Calculations on Al₃O₃N (space group R-3m) with PBE yield a bulk modulus B of 211 GPa.
With r²SCAN, we obtain for quaternary Heusler GaCoFeCr a bulk modulus B of 133 GPa.
Calculations on Hf₂Lu₂BS₃ (space group R-3m) (treated as non-magnetic) with PBE yield a bulk modulus B of 116 GPa.
With PBE, we obtain for CoTaTi (space group Fddd) a bulk modulus B of 183 GPa.
With r²SCAN, we obtain for Zr3Ti3P2S4 (space group P3m1) a bulk modulus B of 139 GPa.
Calculations on Cr₆SiS (space group Pm-3) with PBE yield a bulk modulus B of 243 GPa.
With r2SCAN+rVV10, we obtain for Bi₂AuCuNa₄ (space group C2/m) a bulk modulus B of 28 GPa.
Calculations on ScMgAg (space group I4mm) with r²SCAN yield a bulk modulus B of 64 GPa.
With r²SCAN, we obtain for LaTiTaO6 (space group P312) a bulk modulus B of 150 GPa.
With r²SCAN, we obtain for Ni₂RaGeP (space group P4/nmm) a bulk modulus B of 69 GPa.
With r²SCAN, we obtain for FePS (space group P2₁/c) a bulk modulus B of 162 GPa.
Calculations on BeCoFeP (space group P4/nmm) with PBE yield a bulk modulus B of 246 GPa.
With PBE, we obtain for GaMgEu (space group Pnma) a bulk modulus B of 38 GPa.
With r2SCAN+rVV10, we obtain for Mn₂SrP₂ (space group I4/mmm) a bulk modulus B of 58 GPa.
With r²SCAN, we obtain for Ni₃Ta₃SiB₂ (space group P-62m) a bulk modulus B of 266 GPa.
Calculations on CsTl2TaTe4 (space group I-42m) with r2SCAN+rVV10 yield a bulk modulus B of 18 GPa.
With r²SCAN, we obtain for BaZrF₆ (barium hexafluorozirconate) (space group Cmme) a bulk modulus B of 69 GPa.
Calculations on Ni₂Co₂LaB₄ (space group P-4) with r²SCAN yield a bulk modulus B of 190 GPa.
Calculations on Ba₅Nb₂O₁₁ (space group C2) with r²SCAN yield a bulk modulus B of 74 GPa.
With r²SCAN, we obtain for OsReCr₂B₂ (space group Fmm2) a bulk modulus B of 279 GPa.
With r²SCAN, we obtain for Ti₂CrLiO₆ (space group R3) a bulk modulus B of 161 GPa.
Calculations on AgRh₂Zr₆ (space group I4/mcm) with r²SCAN yield a bulk modulus B of 128 GPa.
With r²SCAN, we obtain for Be₃AgCuMg (space group R3m) a bulk modulus B of 115 GPa.
Calculations on Ti₂ZrPb₃O₉ (space group Pmm2) with r²SCAN yield a bulk modulus B of 91 GPa.